Relaxed structures from a DFT study of the reaction S-H* + InMe3 → S-InMe2* + CH4 (first ligand exchange) on zinc-blende ZnS(110), with one H2S for each top Zn, a third of them split into SH and H

They can include metastable forms and reference structures, such as a clean host or a free molecule. Learned potentials proposed many of the starting structures, and made any amorphous part.

A slab (C3H21InS36Zn30), relaxed in r2SCAN+rVV10 with the first 24 atoms held:
91
Lattice="11.3905 0 0 0 10.7391 0 0 0 27.5" pbc="T T F"
S 1.895 3.932 6.009
S 5.694 3.935 6.002
S 9.492 3.94 6
S 1.895 9.301 6.009
S 5.688 9.309 6
S 9.487 9.304 6.002
Zn 0.001 4.998 6.58
Zn 3.793 4.993 6.576
Zn 7.592 4.996 6.572
Zn 3.789 10.368 6.58
Zn 7.589 10.366 6.572
Zn 11.387 10.363 6.576
Zn 5.689 2.686 7.943
Zn 9.492 2.686 7.937
Zn 5.689 8.055 7.937
Zn 9.491 8.056 7.943
Zn 1.89 2.691 7.958
Zn 1.901 8.06 7.958
S 3.791 1.343 8.073
S 7.591 1.341 8.067
S 11.386 1.336 8.069
S -0.001 6.712 8.073
S 3.794 6.706 8.069
S 7.59 6.71 8.067
S 1.889 4.007 9.924
S 5.707 4.018 9.898
S 9.493 3.997 9.921
S 1.883 9.383 9.906
S 5.694 9.36 9.914
S 9.485 9.355 9.936
Zn 3.79 5.348 9.979
Zn 7.617 5.37 9.981
Zn 11.378 5.363 9.991
Zn 3.804 10.711 9.969
Zn 7.593 10.717 9.973
Zn 11.359 10.729 9.976
Zn 5.69 2.623 11.737
Zn 1.899 7.973 11.733
S 3.783 1.336 11.832
S 11.382 1.355 11.841
S 7.601 1.326 11.857
Zn 1.897 2.73 11.874
Zn 9.474 2.738 11.886
S 3.803 6.69 11.862
S 7.603 6.711 11.868
S 11.375 6.686 11.9
Zn 5.693 8.079 11.865
Zn 9.502 8.095 11.908
S 5.624 4.128 13.578
S 1.957 9.51 13.565
Zn 7.628 10.585 13.647
Zn 11.328 5.183 13.699
Zn 7.696 5.298 13.697
Zn 11.273 10.704 13.666
Zn 4.005 0.063 13.761
S 1.859 3.931 13.827
Zn 3.579 5.458 13.841
S 5.736 9.312 13.8
S 9.449 3.879 13.879
S 9.516 9.298 13.889
H 5.572 3.27 14.624
H 2.053 8.65 14.604
H 0.807 2.416 15.018
H 6.903 7.768 15.031
H 4.247 7.754 15.222
H 3.158 2.283 15.314
H 10.846 7.648 15.288
S 0.072 1.406 15.616
S 4.092 1.362 15.639
S 7.538 1.351 15.648
S 3.616 6.683 15.749
S 7.42 6.679 15.684
S 11.306 6.47 15.782
H 1.24 6.831 15.77
H 8.822 1.183 16.018
H 6.162 6.263 16.001
H 1.152 0.806 16.168
H 7.082 0.391 16.481
H 1.423 9.373 16.497
H 5.606 9.427 16.746
C 1.615 9.587 17.55
C 5.347 9.595 17.795
In 3.471 10.716 17.938
H 0.743 10.093 17.97
H 1.721 8.621 18.052
H 5.256 8.615 18.268
H 6.16 10.134 18.29
H 2.446 2.34 18.912
C 3.284 1.716 19.229
H 4.193 2.318 19.201
H 3.105 1.413 20.262

A slab (C3H21InS36Zn30), relaxed in r2SCAN+rVV10 with the first 24 atoms held:
91
Lattice="11.3905 0 0 0 10.7391 0 0 0 27.5" pbc="T T F"
S 1.895 3.932 6.009
S 5.694 3.935 6.002
S 9.492 3.94 6
S 1.895 9.301 6.009
S 5.688 9.309 6
S 9.487 9.304 6.002
Zn 0.001 4.998 6.58
Zn 3.793 4.993 6.576
Zn 7.592 4.996 6.572
Zn 3.789 10.368 6.58
Zn 7.589 10.366 6.572
Zn 11.387 10.363 6.576
Zn 5.689 2.686 7.943
Zn 9.492 2.686 7.937
Zn 5.689 8.055 7.937
Zn 9.491 8.056 7.943
Zn 1.89 2.691 7.958
Zn 1.901 8.06 7.958
S 3.791 1.343 8.073
S 7.591 1.341 8.067
S 11.386 1.336 8.069
S -0.001 6.712 8.073
S 3.794 6.706 8.069
S 7.59 6.71 8.067
S 1.892 4.005 9.917
S 5.706 4.013 9.905
S 9.49 3.992 9.921
S 1.885 9.385 9.908
S 5.691 9.364 9.917
S 9.485 9.364 9.924
Zn 3.791 5.348 9.978
Zn 7.614 5.365 9.973
Zn 11.38 5.355 9.988
Zn 3.804 10.719 9.977
Zn 7.589 10.723 9.979
Zn 11.362 10.73 9.976
Zn 1.891 7.972 11.736
S 3.788 1.351 11.846
S 11.383 1.353 11.841
Zn 5.697 2.639 11.761
S 7.601 6.726 11.842
S 7.592 1.316 11.881
Zn 1.889 2.739 11.871
Zn 9.47 2.717 11.875
S 3.8 6.692 11.855
S 11.377 6.669 11.897
Zn 5.684 8.085 11.871
Zn 9.517 8.089 11.879
S 5.62 4.179 13.594
S 1.943 9.501 13.566
Zn 3.992 0.043 13.736
Zn 11.346 5.174 13.713
Zn 7.717 5.334 13.667
Zn 7.638 10.552 13.668
Zn 11.275 10.716 13.682
S 1.864 3.916 13.825
Zn 3.527 5.488 13.849
S 5.727 9.302 13.818
S 9.441 3.883 13.859
S 9.536 9.279 13.852
H 2.079 8.629 14.602
H 5.595 3.362 14.665
H 0.738 2.428 15.013
H 6.743 7.638 15.15
H 4.23 7.801 15.135
H 8.172 2.281 15.207
H 10.779 7.627 15.192
S 0.109 1.372 15.645
S 7.665 6.75 15.632
S 7.692 1.124 15.746
S 3.908 1.235 15.723
H 6.377 1.487 15.7
S 3.493 6.814 15.69
H 1.189 6.878 15.721
S 11.261 6.492 15.77
H 1.315 0.887 16.034
H 6.756 5.998 16.309
H 4.339 0.209 16.479
H 5.308 4.836 16.536
H 1.82 4.203 16.643
H 6.516 3.645 17.137
C 5.628 4.231 17.385
C 1.968 3.985 17.702
In 3.896 3.007 17.959
H 1.136 3.374 18.057
H 1.967 4.93 18.249
H 5.873 4.901 18.213
H 5.159 0.808 19.033
H 3.405 0.594 19.203
C 4.223 1.312 19.28
H 4.285 1.644 20.318

A slab (C3H21InS36Zn30), relaxed in r2SCAN+rVV10 with the first 24 atoms held:
91
Lattice="11.3905 0 0 0 10.7391 0 0 0 27.5" pbc="T T F"
S 1.895 3.932 6.009
S 5.694 3.935 6.002
S 9.492 3.94 6
S 1.895 9.301 6.009
S 5.688 9.309 6
S 9.487 9.304 6.002
Zn 0.001 4.998 6.58
Zn 3.793 4.993 6.576
Zn 7.592 4.996 6.572
Zn 3.789 10.368 6.58
Zn 7.589 10.366 6.572
Zn 11.387 10.363 6.576
Zn 5.689 2.686 7.943
Zn 9.492 2.686 7.937
Zn 5.689 8.055 7.937
Zn 9.491 8.056 7.943
Zn 1.89 2.691 7.958
Zn 1.901 8.06 7.958
S 3.791 1.343 8.073
S 7.591 1.341 8.067
S 11.386 1.336 8.069
S -0.001 6.712 8.073
S 3.794 6.706 8.069
S 7.59 6.71 8.067
S 1.893 4.011 9.911
S 5.706 4.017 9.9
S 9.491 3.999 9.92
S 1.882 9.381 9.914
S 5.695 9.361 9.917
S 9.485 9.357 9.928
Zn 3.792 5.355 9.984
Zn 7.613 5.37 9.979
Zn 11.381 5.362 9.991
Zn 3.804 10.707 9.967
Zn 7.593 10.719 9.978
Zn 11.358 10.728 9.976
Zn 5.694 2.619 11.736
Zn 1.895 7.974 11.746
S 3.782 1.339 11.828
S 11.377 1.354 11.84
Zn 1.891 2.73 11.85
S 7.602 1.32 11.872
Zn 9.47 2.731 11.876
S 3.804 6.697 11.868
S 7.597 6.723 11.858
S 11.381 6.674 11.903
Zn 5.689 8.096 11.881
Zn 9.513 8.088 11.89
S 5.621 4.137 13.57
S 1.953 9.513 13.586
Zn 11.365 5.179 13.718
Zn 7.687 5.327 13.687
Zn 7.651 10.582 13.68
Zn 11.271 10.715 13.679
Zn 3.996 0.076 13.752
S 1.87 3.904 13.803
Zn 3.558 5.448 13.839
S 5.736 9.332 13.818
S 9.445 3.909 13.858
S 9.535 9.278 13.862
H 5.54 3.297 14.626
H 2.046 8.671 14.641
H 0.84 2.383 15.023
H 6.906 7.776 15.037
H 4.265 7.738 15.148
H 8.308 2.301 15.178
H 10.884 7.652 15.18
S 0.065 1.404 15.624
S 4.03 1.392 15.646
S 7.767 1.176 15.737
H 6.477 1.612 15.684
S 3.635 6.697 15.736
S 7.406 6.678 15.688
S 11.296 6.501 15.777
H 1.237 6.825 15.781
H 6.137 6.27 15.977
H 1.142 0.817 16.188
H 4.546 0.413 16.411
H 1.823 4.316 16.478
C 1.705 4.118 17.544
H 0.665 3.854 17.739
H 5.501 3.735 17.859
In 3.06 2.51 18.123
H 1.952 5.029 18.092
H 2.554 10.519 18.165
H 5.77 2.134 18.578
C 5.127 3.015 18.59
H 1.109 0.627 18.754
C 2.2 0.609 18.784
H 5.2 3.475 19.578
H 2.505 0.4 19.811

A slab (C3H21InS36Zn30), relaxed in r2SCAN+rVV10 with the first 24 atoms held:
91
Lattice="11.3905 0 0 0 10.7391 0 0 0 27.5" pbc="T T F"
S 1.895 3.932 6.009
S 5.694 3.935 6.002
S 9.492 3.94 6
S 1.895 9.301 6.009
S 5.688 9.309 6
S 9.487 9.304 6.002
Zn 0.001 4.998 6.58
Zn 3.793 4.993 6.576
Zn 7.592 4.996 6.572
Zn 3.789 10.368 6.58
Zn 7.589 10.366 6.572
Zn 11.387 10.363 6.576
Zn 5.69 2.686 7.943
Zn 9.492 2.686 7.937
Zn 5.688 8.055 7.937
Zn 9.491 8.056 7.943
Zn 1.89 2.691 7.958
Zn 1.901 8.06 7.958
S 3.791 1.343 8.074
S 7.591 1.341 8.067
S 11.386 1.336 8.069
S -0.001 6.712 8.073
S 3.794 6.706 8.069
S 7.59 6.71 8.067
S 1.892 3.999 9.928
S 5.708 4.013 9.903
S 9.492 3.993 9.922
S 1.88 9.386 9.907
S 5.69 9.369 9.907
S 9.489 9.361 9.929
Zn 11.361 0 9.985
Zn 3.788 5.342 9.972
Zn 7.617 5.365 9.973
Zn 11.383 5.355 9.987
Zn 3.798 10.719 9.977
Zn 7.595 10.719 9.977
Zn 5.695 2.607 11.735
Zn 1.889 7.974 11.733
S 3.782 1.336 11.846
S 3.801 6.696 11.848
S 7.597 6.736 11.838
S 7.603 1.309 11.878
S 11.379 1.36 11.855
Zn 1.895 2.74 11.898
Zn 9.467 2.727 11.884
S 11.378 6.671 11.898
Zn 5.686 8.097 11.856
Zn 9.519 8.094 11.891
S 5.625 4.139 13.569
S 1.97 9.512 13.556
Zn 11.351 5.147 13.687
Zn 7.693 5.344 13.661
Zn 7.653 10.565 13.682
Zn 11.296 10.716 13.687
Zn 4.018 0.103 13.807
Zn 3.534 5.377 13.751
S 5.734 9.32 13.796
S 1.846 3.886 13.871
S 9.421 3.909 13.858
S 9.549 9.28 13.873
H 5.535 3.312 14.635
H 2.024 8.673 14.611
H 4.34 7.741 15.022
H 6.908 7.808 15.015
H 8.129 2.297 15.181
H 10.798 7.632 15.225
S 3.912 1.448 15.645
H 1.521 1.473 15.637
S 3.693 6.722 15.635
S 7.482 6.73 15.646
S 7.675 1.145 15.75
S 0.158 1.301 15.697
H 6.346 1.479 15.699
H 1.206 6.874 15.704
S 11.293 6.481 15.759
H 6.255 6.279 16.016
H 0.29 0.23 16.517
H 4.208 0.469 16.522
H 2.047 9.788 16.587
H 5.666 9.346 16.78
H 0.926 8.8 17.568
C 1.863 9.36 17.574
C 5.506 9.107 17.835
In 3.584 8.092 18.094
H 6.34 8.493 18.178
H 1.78 10.183 18.288
H 5.517 10.041 18.403
H 4.085 5.613 19.155
H 2.336 5.896 19.173
C 3.309 6.353 19.355
H 3.365 6.629 20.409

A slab (H12S36Zn30), relaxed in r2SCAN+rVV10 with the first 24 atoms held:
78
Lattice="11.3905 0 0 0 10.7391 0 0 0 27.5" pbc="T T F"
S 1.895 3.932 6.009
S 5.694 3.935 6.002
S 9.492 3.94 6
S 1.895 9.301 6.009
S 5.688 9.309 6
S 9.487 9.304 6.002
Zn 0.001 4.998 6.58
Zn 3.793 4.993 6.576
Zn 7.592 4.996 6.572
Zn 3.789 10.368 6.58
Zn 7.589 10.366 6.572
Zn 11.387 10.363 6.576
Zn 5.69 2.686 7.943
Zn 9.492 2.686 7.937
Zn 5.688 8.055 7.937
Zn 9.491 8.056 7.943
Zn 1.89 2.691 7.958
Zn 1.901 8.06 7.958
S 3.791 1.343 8.074
S 7.591 1.341 8.067
S 11.386 1.336 8.069
S -0.001 6.712 8.073
S 3.794 6.706 8.069
S 7.59 6.71 8.067
S 1.894 3.995 9.927
S 5.706 4.009 9.9
S 9.492 3.988 9.93
S 1.881 9.39 9.906
S 5.694 9.37 9.912
S 9.485 9.366 9.924
Zn 11.359 0.002 9.986
Zn 3.79 5.343 9.976
Zn 11.382 5.347 9.973
Zn 7.615 5.361 9.974
Zn 3.801 10.717 9.977
Zn 7.595 10.726 9.98
Zn 5.689 2.597 11.729
Zn 1.906 7.985 11.737
S 3.805 6.696 11.85
S 7.593 6.724 11.842
S 3.781 1.321 11.858
S 7.609 1.317 11.883
S 11.377 1.349 11.868
Zn 1.898 2.72 11.882
Zn 9.475 2.734 11.904
S 11.376 6.7 11.851
Zn 5.686 8.098 11.866
Zn 9.498 8.103 11.887
S 5.617 4.121 13.555
Zn 11.348 5.215 13.63
S 1.975 9.49 13.583
Zn 7.667 5.337 13.672
Zn 7.66 10.55 13.67
Zn 11.289 10.662 13.682
Zn 4.023 0.088 13.827
S 1.848 3.951 13.819
Zn 3.572 5.471 13.823
S 5.741 9.31 13.81
S 9.449 3.947 13.88
S 9.536 9.248 13.879
H 5.551 3.285 14.615
H 2.013 8.641 14.634
H 0.708 2.399 15.003
H 6.861 7.8 15.008
H 8.131 2.298 15.2
H 3.352 2.381 15.195
H 4.25 7.733 15.218
S 0.05 6.775 15.604
S 7.679 1.137 15.745
S 0.185 1.313 15.667
S 3.977 1.315 15.739
H 6.347 1.472 15.707
S 7.326 6.679 15.663
S 3.659 6.645 15.755
H 6.029 6.299 15.923
H 1.443 0.89 15.973
H 10.146 6.646 15.956
H 0.471 5.837 16.473

A slab (C2H17InS36Zn30), relaxed in r2SCAN+rVV10 with the first 24 atoms held:
86
Lattice="11.3905 0 0 0 10.7391 0 0 0 27.5" pbc="T T F"
S 1.895 3.932 6.009
S 5.694 3.935 6.002
S 9.492 3.94 6
S 1.895 9.301 6.009
S 5.688 9.309 6
S 9.487 9.304 6.002
Zn 0.001 4.998 6.58
Zn 3.793 4.993 6.576
Zn 7.592 4.996 6.572
Zn 3.789 10.368 6.58
Zn 7.589 10.366 6.572
Zn 11.387 10.363 6.576
Zn 5.689 2.686 7.943
Zn 9.492 2.686 7.937
Zn 5.689 8.055 7.937
Zn 9.491 8.056 7.943
Zn 1.89 2.691 7.958
Zn 1.901 8.06 7.958
S 3.791 1.343 8.073
S 7.591 1.341 8.067
S 11.386 1.336 8.069
S -0.001 6.712 8.073
S 3.794 6.706 8.069
S 7.59 6.71 8.067
S 1.894 3.995 9.933
S 5.703 4.01 9.903
S 9.493 3.993 9.918
S 1.88 9.387 9.91
S 5.69 9.372 9.911
S 9.491 9.362 9.922
Zn 11.361 0.004 9.99
Zn 3.786 5.347 9.981
Zn 7.613 5.359 9.969
Zn 11.387 5.351 9.983
Zn 3.797 10.718 9.972
Zn 7.597 10.718 9.974
Zn 5.699 2.605 11.737
Zn 1.89 7.978 11.738
S 3.777 1.342 11.843
S 7.591 6.738 11.824
S 7.61 1.314 11.87
S 11.38 1.34 11.872
Zn 1.877 2.736 11.906
Zn 9.483 2.724 11.879
S 3.803 6.708 11.853
S 11.385 6.668 11.89
Zn 5.689 8.104 11.867
Zn 9.519 8.082 11.873
S 5.619 4.156 13.548
Zn 7.681 5.358 13.649
S 1.935 9.494 13.589
Zn 3.965 0.023 13.724
Zn 11.372 5.171 13.697
Zn 7.679 10.564 13.665
S 9.427 3.944 13.834
Zn 3.545 5.458 13.808
S 5.745 9.334 13.814
Zn 11.25 10.734 13.76
S 1.876 3.907 13.869
S 9.535 9.236 13.855
H 5.556 3.362 14.634
H 2.06 8.649 14.637
H 6.902 7.801 15.015
H 8.413 2.318 15.103
H 0.411 2.409 15.101
H 4.277 7.741 15.167
H 10.853 7.652 15.219
H 6.552 1.713 15.557
S 7.809 1.231 15.688
S 4.005 1.306 15.679
S 11.261 1.305 15.67
S 3.651 6.683 15.726
S 7.412 6.701 15.659
H 1.249 6.851 15.749
S 11.316 6.496 15.77
H 6.145 6.285 15.949
H 4.66 0.341 16.353
H 2.627 9.148 17.147
In 1.878 1.035 17.272
H 2.006 3.716 17.386
H 0.91 9.26 17.568
C 1.899 9.678 17.762
C 1.917 2.98 18.186
H 0.998 3.162 18.742
H 2.148 9.513 18.81
H 2.768 3.082 18.859

A slab (C2H17InS36Zn30), relaxed in r2SCAN+rVV10 with the first 24 atoms held:
86
Lattice="11.3905 0 0 0 10.7391 0 0 0 27.5" pbc="T T F"
S 1.895 3.932 6.009
S 5.694 3.935 6.002
S 9.492 3.94 6
S 1.895 9.301 6.009
S 5.688 9.309 6
S 9.487 9.304 6.002
Zn 0.001 4.998 6.58
Zn 3.793 4.993 6.576
Zn 7.592 4.996 6.572
Zn 3.789 10.368 6.58
Zn 7.589 10.366 6.572
Zn 11.387 10.363 6.576
Zn 5.689 2.686 7.943
Zn 9.492 2.686 7.937
Zn 5.689 8.055 7.937
Zn 9.491 8.056 7.943
Zn 1.89 2.691 7.958
Zn 1.901 8.06 7.958
S 3.791 1.343 8.073
S 7.591 1.341 8.067
S 11.386 1.336 8.069
S -0.001 6.712 8.073
S 3.794 6.706 8.069
S 7.59 6.71 8.067
S 1.894 3.994 9.933
S 5.703 4.011 9.902
S 9.493 3.991 9.92
S 1.879 9.389 9.909
S 5.69 9.373 9.911
S 9.491 9.364 9.921
Zn 11.361 0.006 9.992
Zn 3.786 5.348 9.981
Zn 11.387 5.35 9.983
Zn 7.613 5.357 9.968
Zn 3.797 10.718 9.971
Zn 7.596 10.72 9.975
Zn 5.699 2.611 11.739
Zn 1.892 7.978 11.734
S 3.777 1.346 11.84
S 7.591 6.737 11.822
S 7.607 1.316 11.873
S 11.38 1.338 11.879
Zn 1.876 2.738 11.907
Zn 9.482 2.722 11.88
S 3.804 6.707 11.854
S 11.386 6.668 11.89
Zn 5.689 8.102 11.865
Zn 9.52 8.081 11.868
S 5.614 4.164 13.553
Zn 7.68 5.359 13.648
S 1.942 9.492 13.585
Zn 3.969 0.025 13.716
Zn 11.37 5.173 13.7
Zn 7.682 10.562 13.666
S 9.425 3.944 13.835
Zn 3.533 5.465 13.817
S 5.746 9.332 13.812
Zn 11.255 10.724 13.762
S 1.872 3.906 13.871
S 9.535 9.231 13.851
H 5.559 3.361 14.633
H 2.082 8.634 14.622
H 6.881 7.801 15.014
H 8.413 2.309 15.11
H 0.297 2.41 15.112
H 10.835 7.647 15.216
H 4.271 7.75 15.177
H 6.553 1.699 15.561
S 7.812 1.221 15.694
S 4.037 1.325 15.659
S 11.257 1.268 15.694
S 3.623 6.703 15.731
S 7.411 6.708 15.657
S 11.3 6.496 15.774
H 1.232 6.855 15.751
H 6.156 6.275 15.963
H 4.64 0.343 16.356
H 2.102 3.924 17.036
H 2.215 9.305 17.153
In 1.917 1.26 17.273
C 1.875 3.312 17.91
C 2.069 9.98 17.998
H 0.881 3.57 18.279
H 1.159 9.694 18.526
H 2.614 3.508 18.686
H 2.917 9.871 18.675

A slab (C2H17InS36Zn30), relaxed in r2SCAN+rVV10 with the first 24 atoms held:
86
Lattice="11.3905 0 0 0 10.7391 0 0 0 27.5" pbc="T T F"
S 1.895 3.932 6.009
S 5.694 3.935 6.002
S 9.492 3.94 6
S 1.895 9.301 6.009
S 5.688 9.309 6
S 9.487 9.304 6.002
Zn 0.001 4.998 6.58
Zn 3.793 4.993 6.576
Zn 7.592 4.996 6.572
Zn 3.789 10.368 6.58
Zn 7.589 10.366 6.572
Zn 11.387 10.363 6.576
Zn 5.69 2.686 7.943
Zn 9.492 2.686 7.937
Zn 5.688 8.055 7.937
Zn 9.491 8.056 7.943
Zn 1.89 2.691 7.958
Zn 1.901 8.06 7.958
S 3.791 1.343 8.074
S 7.591 1.341 8.067
S 11.386 1.336 8.069
S -0.001 6.712 8.073
S 3.794 6.706 8.069
S 7.59 6.71 8.067
S 1.894 3.994 9.933
S 5.703 4.01 9.903
S 9.493 3.992 9.919
S 1.88 9.388 9.909
S 5.69 9.372 9.911
S 9.491 9.363 9.922
Zn 11.361 0.005 9.99
Zn 3.786 5.347 9.98
Zn 7.614 5.358 9.969
Zn 11.386 5.351 9.982
Zn 3.797 10.718 9.972
Zn 7.597 10.719 9.974
Zn 5.699 2.607 11.738
Zn 1.891 7.978 11.735
S 3.776 1.343 11.842
S 7.591 6.736 11.824
S 7.609 1.315 11.871
S 11.379 1.339 11.875
Zn 1.875 2.738 11.908
Zn 9.483 2.724 11.88
S 3.804 6.707 11.853
S 11.386 6.668 11.889
Zn 5.689 8.102 11.865
Zn 9.519 8.08 11.87
S 5.616 4.158 13.55
S 1.938 9.493 13.586
Zn 3.967 0.022 13.72
Zn 11.371 5.174 13.698
Zn 7.679 5.357 13.65
Zn 7.681 10.563 13.666
S 9.426 3.945 13.835
Zn 3.539 5.462 13.812
S 5.746 9.333 13.811
Zn 11.252 10.729 13.76
S 1.874 3.908 13.872
S 9.535 9.233 13.852
H 5.555 3.359 14.634
H 2.069 8.641 14.629
H 6.899 7.8 15.017
H 8.414 2.314 15.106
H 0.366 2.408 15.107
H 4.276 7.747 15.167
H 10.839 7.653 15.214
H 6.553 1.706 15.558
S 7.811 1.226 15.69
S 4.022 1.308 15.672
S 11.259 1.286 15.679
S 3.64 6.694 15.727
S 7.403 6.698 15.661
H 1.236 6.861 15.749
S 11.306 6.501 15.77
H 6.135 6.285 15.946
H 4.656 0.333 16.352
H 2.472 9.202 17.108
H 1.995 3.8 17.212
In 1.895 1.121 17.275
C 1.955 9.792 17.866
H 0.936 9.416 17.967
C 1.917 3.121 18.062
H 0.997 3.332 18.607
H 2.771 3.278 18.72
H 2.472 9.659 18.816

A slab (C2H17InS36Zn30), relaxed in r2SCAN+rVV10 with the first 24 atoms held:
86
Lattice="11.3905 0 0 0 10.7391 0 0 0 27.5" pbc="T T F"
S 1.895 3.932 6.009
S 5.694 3.935 6.002
S 9.492 3.94 6
S 1.895 9.301 6.009
S 5.688 9.309 6
S 9.487 9.304 6.002
Zn 0.001 4.998 6.58
Zn 3.793 4.993 6.576
Zn 7.592 4.996 6.572
Zn 3.789 10.368 6.58
Zn 7.589 10.366 6.572
Zn 11.387 10.363 6.576
Zn 5.69 2.686 7.943
Zn 9.492 2.686 7.937
Zn 5.688 8.055 7.937
Zn 9.491 8.056 7.943
Zn 1.89 2.691 7.958
Zn 1.901 8.06 7.958
S 3.791 1.343 8.074
S 7.591 1.341 8.067
S 11.386 1.336 8.069
S -0.001 6.712 8.073
S 3.794 6.706 8.069
S 7.59 6.71 8.067
S 1.895 4.001 9.925
S 5.707 4.01 9.905
S 9.484 3.991 9.922
S 1.887 9.388 9.908
S 5.695 9.363 9.921
S 9.484 9.363 9.923
Zn 3.793 5.343 9.969
Zn 11.377 5.345 9.97
Zn 7.612 5.372 9.985
Zn 3.807 10.718 9.98
Zn 7.593 10.723 9.979
Zn 11.362 10.732 9.977
Zn 5.693 2.605 11.738
Zn 1.891 7.978 11.738
S 11.383 1.367 11.836
S 3.808 6.704 11.84
S 3.781 1.331 11.859
S 7.6 1.309 11.885
Zn 1.899 2.729 11.881
Zn 9.467 2.726 11.884
S 7.595 6.706 11.873
S 11.369 6.693 11.85
Zn 5.704 8.097 11.887
Zn 9.488 8.099 11.889
S 5.656 4.117 13.591
Zn 11.337 5.213 13.637
S 1.951 9.509 13.562
Zn 11.275 10.698 13.646
Zn 3.627 5.398 13.744
Zn 7.642 10.543 13.677
Zn 4.024 0.079 13.812
S 1.857 3.959 13.828
Zn 7.727 5.365 13.756
S 5.725 9.296 13.839
S 9.47 3.899 13.866
S 9.541 9.28 13.858
H 5.531 3.274 14.64
H 1.926 8.694 14.636
H 0.7 2.409 15.012
H 4.346 7.767 15.072
H 8.115 2.289 15.206
H 3.323 2.353 15.202
H 7.249 7.77 15.205
S 3.631 6.751 15.627
S 11.359 6.776 15.576
S 0.164 1.321 15.655
S 3.948 1.284 15.74
H 6.335 1.465 15.727
S 7.675 6.6 15.73
S 7.665 1.129 15.755
H 10.004 6.8 15.756
H 1.416 0.88 15.962
H 0.162 5.8 16.483
H 6.474 3.736 17.261
In 5.596 6.298 17.303
H 4.707 3.714 17.362
H 5.559 8.985 17.513
C 5.608 4.194 17.741
C 5.623 8.214 18.282
H 5.675 4.014 18.814
H 6.548 8.347 18.843
H 4.775 8.32 18.958
